Computed values

* V4CrMo3 (#69): PBEsol incompressibility 238 GPa
* Ca2AuAl7 (P-4m2): MACE-MPA-0 (machine-learned potential) incompressibility 61 GPa
* ZrHgTe2 (#166): PET-OMAD-S (machine-learned potential) incompressibility 30 GPa
* YSc2In3N6 (#156): PET-OMat-S (machine-learned potential) incompressibility 166 GPa
* CdSn3Te4 (P4/mmm): PET-OMat-S (machine-learned potential) incompressibility 40 GPa
* Ti2CO (#160): PBEsol incompressibility 241 GPa
* LaZnCd (#194): HISS incompressibility 44 GPa
* AuCd (#166): PBEsol incompressibility 119 GPa
* Ir2Zn3 (#164): PBEsol incompressibility 161 GPa
* Cs2K2BeBi2 (#166): PET-MAD-S 1.6 (machine-learned potential) incompressibility 11 GPa
* Mo4Ag (#87): EAM (force field) incompressibility 191 GPa
* Zr2N (P42/mnm): r²SCAN incompressibility 184 GPa
* Mg3Ni2Pd4Sb3 (#44): PBEsol incompressibility 121 GPa
* KAg2YCl6 (#148): PET-MAD-S 1.6 (machine-learned potential) incompressibility 17 GPa
* MgLa2SiO6 (R-3): MACE-MPA-0 (machine-learned potential) incompressibility 170 GPa
* Ge3S2Se4 (P3m1): rVV10 incompressibility 38 GPa
* TaRh2Ga (#123): PBEsol incompressibility 240 GPa
* Mg2Hg3Zn3Se8 (#156): PBEsol incompressibility 53 GPa
* ZrRuCoGa (F-43m): PET-OMat-S (machine-learned potential) incompressibility 179 GPa
* CdY3N (Pm-3m): PBEsol incompressibility 88 GPa
* Sr2BaPbTe4 (#10): PET-OMAD-S (machine-learned potential) incompressibility 36 GPa
* SnSiO4 (P2221): PBEsol incompressibility 27 GPa
* Sr2AgCuAs2 (P-6m2): SevenNet-0 (machine-learned potential) incompressibility 52 GPa
* LaAg5 (F-43m): PBEsol incompressibility 96 GPa